[r2SCAN meta-GGA] Hf3Zr4TaN8 (space group R-3m, no. 166): unit cell dimension a = 6.407 Å, c-axis length = 15.78 Å
[r2SCAN meta-GGA] D019 Ti3Sn (space group P63/mmc, no. 194), Cd atom occupying a Sn lattice site, 1 out of 6: unit cell dimension a = 5.882 Å, c-axis length = 4.755 Å, average distance from the dopant site to its 12 nearest neighbors = 2.937 Å, per-atom volume change ΔV/V0 = -0.111 %